Computed values

| Compound | Space group | Case | Method | Remark | Result |
|---|---|---|---|---|---|
| cubic RbSm3F10(110) slab | Fm-3m | top layer F (out of 5 F), then 2 F, 2 Sm, 4 F (out of 5 F) and Rb2Sm2F6, from the bulk band edges | DFT-HSE06 | 4f levels left out | ionization potential 8.90 eV |
| monoclinic CdZnTe2 | Cm | F atom occupying a Te lattice site (FTe), site 2a at 0.68 0 0.53 | r²SCAN+rVV10 with HSE06 band edges | - | transition level above valence band (+1/-1) 0.94 eV; transition level below conduction band (+1/-1) 0.90 eV |
| orthorhombic TiSn3O8(010) slab | Immm | top layer 2 O, then TiSn3O4, from the bulk band edges | DFT-r2SCAN | - | electron affinity 5.69 eV |
| Bi2B8O15 | P-1 | - | DFT-r2SCAN | - | calculated band gap 4.87 eV |
| GaAl2Te3 | C2/m | - | r²SCAN+rVV10 | - | layer electron affinity 3.19 eV; layer thickness between outermost nuclei 5.49 Å; layer spacing in the crystal 7.66 Å; shortest contact between layers 4.05 Å |
| spinel silicon nitride | - | N self-interstitial (N_i), in the growth that favours it most | r²SCAN with HSE06 band edges | further charges may be stable | formation energy with Fermi level in mid gap 7.67 eV |
| rhombohedral C18H6Ca3O12(10-14) slab | R-3 | top layer O (out of CaO), then HCO (out of H2C4O), half a plane of C4O2, HC3 (out of H2C4O), Ca (out of CaO) and 2 C, from the bulk band edges | r²SCAN+rVV10 | - | electron affinity 3.75 eV |
| monoclinic Ba2BiSbO6 | - | Si atom occupying a Sb lattice site (SiSb) | r²SCAN with HSE06 band edges | - | transition level above valence band (+1/-1) 0.74 eV; transition level below conduction band (+1/-1) 2.07 eV |